Simulation summary

1. ordered AgIn0.5Ga0.5S2 (I-4, #82), Cr dopant on a Ga site (CrGa): DD-RSH-CAM ε(+1/0) − E_v 0.15 eV, E_c − ε(+1/0) 2.20 eV, ε(0/-1) − E_v 1.47 eV, E_c − ε(0/-1) 0.88 eV
2. GeS (P21/m, #11), vacancy on the Ge sublattice (VGe): HSE06 (remark: The perfect crystal gains by a distortion that a defect or a carrier set off in another calculation, so it is probably unstable at 0 K, and these numbers are for the undistorted form) ε(0/-1) − E_v 0.00 eV, E_c − ε(0/-1) 0.47 eV, ε(-1/-2) − E_v 0.03 eV, E_c − ε(-1/-2) 0.44 eV
3. Sb2Te3 (C2/m), interstitial Sb: HSE06 (remark: From another starting structure this defect rearranged the whole cell, so a lower form exists, its energies are upper limits, and its levels may be wrong) ε(+3/+1) − E_v 0.27 eV, E_c − ε(+3/+1) 0.24 eV
4. Sr2(NO3)(OH)3 (P-62m, #189), Sr self-interstitial (Sr_i): HSE06 (remark: further charges may be stable) ε(+1/0) − E_v 2.98 eV, E_c − ε(+1/0) 1.76 eV
5. non-crystalline W–O (25 at.% W and 75 at.% O), H interstitial (H_i), avg. over sites: r2SCAN (remark: the same calculation in HSE06 failed its lab check; a learned potential made the glass) ε(+1/0) − E_v 2.61 eV, ε(0/-1) − E_v 2.69 eV, ε(+1/-1) − E_v 2.65 eV
6. RhF3 (R-3c), interstitial H: r2SCAN with HSE06 band edges ε(0/-1) − E_v 2.65 eV, E_c − ε(0/-1) 0.49 eV
7. AgVO3·H2O (Pnma, #62), Mo dopant on a vanadium site (Mo_V): r2SCAN+rVV10 with HSE06 band edges ε(+1/0) − E_v 2.35 eV, E_c − ε(+1/0) 0.98 eV, E_c − ε(0/-1) 0.61 eV
8. Ga7AlSb8 (F-43m), Sb on Al's site: DD-RSH-CAM (remark: further charges may be stable) ε(+2/+1) − E_v 0.43 eV, E_c − ε(+2/+1) 0.59 eV, ε(+1/0) − E_v 0.79 eV, E_c − ε(+1/0) 0.24 eV
9. Cu4SnP10 (R3m, #160), O dopant on a P site (OP), 9b (0.16, 0.84, 0.83): HSE06 (remark: further charges may be stable) ε(+1/-1) − E_v 0.99 eV, E_c − ε(+1/-1) 0.06 eV
10. AgCuZnSnTe4 (I-4, #82), vacancy on the Sn sublattice (VSn): HSE06 (remark: further charges may be stable) ε(+2/+1) − E_v 0.07 eV, E_c − ε(+2/+1) 0.37 eV
11. Cs2Ni3S4 (P63/mmc), interstitial H: HSE06 ε(+1/0) − E_v 0.57 eV, E_c − ε(+1/0) 1.81 eV, ε(0/-1) − E_v 1.67 eV, E_c − ε(0/-1) 0.71 eV
12. amorphous Nb2O5, interstitial Ni, mean over sites: HSE06 (remark: this method failed its lab check; a learned potential made the glass; the carrier often lies away from the defect) ε(+4/+3) − E_v 1.74 eV, E_c − ε(+4/+3) 2.58 eV, ε(+4/+2) − E_v 1.42 eV, E_c − ε(+4/+2) 2.89 eV
13. podlesnoite (BaCa2(CO3)2F2), vacancy on the Ba sublattice (VBa): HSE06 (remark: further charges may be stable) ε(0/-1) − E_v 0.34 eV, E_c − ε(0/-1) 6.44 eV
14. α-quartz SiO2, complex formed by an Al dopant on a Si site and a C dopant on an O site (AlSi–CO): r2SCAN (remark: Al_Si–C_O(0) is lower with its parts further apart) ε(+1/0) − E_v 2.71 eV
15. BaRh2Ge4S6 (Pbca, #61), vacancy on the S sublattice (VS), Wyckoff 8c, x = 0.0, y = 0.55, z = 0.0: HSE06 ε(+2/+1) − E_v 0.65 eV, E_c − ε(+2/+1) 1.41 eV, ε(+1/0) − E_v 0.70 eV, E_c − ε(+1/0) 1.36 eV, ε(0/-2) − E_v 1.55 eV, E_c − ε(0/-2) 0.51 eV
16. Tl3VSe4 (I-43m, #217), Br dopant on a Se site (Br_Se): HSE06 (remark: further charges may be stable) ε(0/-1) − E_v 1.26 eV, E_c − ε(0/-1) 1.05 eV
17. AlSnSbO6 (P-31c, #163), Mn dopant on a Sn site (MnSn): r2SCAN with HSE06 band edges (remark: further charges may be stable) ε(0/-1) − E_v 2.50 eV, E_c − ε(0/-1) 1.06 eV
18. CuHg2AlSe4 (I-4, #82), Cu on the Al site (CuAl): HSE06 (remark: further charges may be stable) ε(-1/-2) − E_v 0.72 eV, E_c − ε(-1/-2) 0.16 eV
19. Mg3BN3 (P63/mmc), Gd on Mg's site, site 2b at 0 0 0.25: r2SCAN with HSE06 band edges (remark: 4f levels left out) ε(+1/0) − E_v 2.46 eV
20. ε-Bi2O3 (Pccn), interstitial O: r2SCAN with HSE06 band edges (remark: further charges may be stable) ε(0/-2) − E_v 1.36 eV, E_c − ε(0/-2) 1.91 eV
21. m-LaNbO4, Ti dopant on a Nb site (TiNb): r2SCAN with HSE06 band edges ε(+1/-1) − E_v 1.15 eV, E_c − ε(+1/-1) 4.22 eV
22. Y4C7 (P21/c, #14), vacancy on the C sublattice (VC), Wyckoff site 2a, x = 0, y = 0, z = 0: HSE06 ε(+3/+2) − E_v 0.01 eV, E_c − ε(+3/+2) 0.33 eV, ε(+2/+1) − E_v 0.33 eV, E_c − ε(+2/+1) 0.00 eV, ε(+1/0) − E_v 0.33 eV, E_c − ε(+1/0) 0.00 eV
23. LiTaO3 (Pnma), W on Ta's site: r2SCAN with HSE06 band edges ε(+1/0) − E_v 3.38 eV, E_c − ε(+1/0) 0.86 eV, ε(0/-1) − E_v 4.15 eV, E_c − ε(0/-1) 0.09 eV
24. Ca2LaNbO6 (Pc, #7), vacancy on the Ca sublattice (VCa), Wyckoff site 2a, x = 0.23, y = 0.25, z = 0.75: r2SCAN with HSE06 band edges (remark: further charges may be stable) ε(-1/-2) − E_v 1.19 eV, E_c − ε(-1/-2) 3.91 eV